First-principles data

r2SCAN gives Lu4Al3GaC4 (space group Cm) a mean separation ⟨d⟩ between aluminum and its 2 closest neighbors of 2.045 Å.